gas-phase dissociation CuCp(py)⁻ → Cu(py)⁻ (as loosely held pieces) + Cp, py: pyridine by ωB97M-V//ωB97X-D3(BJ) (remark: not checked against measurements) → ΔE$_{diss}$(0 K) 2.97 eV
the aqueous equilibrium [Al(C3H2O4)(H2O)4]⁺ + C3H2O4²⁻ ⇌ [Al(C3H2O4)2(H2O)2]⁻ + 2 H2O, ligand, in any protonation state: malonate by ωB97M-V/SMD//B3LYP-D4 with 12 explicit outer waters (remark: this method missed its lab check; the method's mean absolute error on like measurements is 1.8 log units) → log10 of the association constant at 25 °C 8.3, standard reaction Gibbs energy at 25 °C -47.1 kJ/mol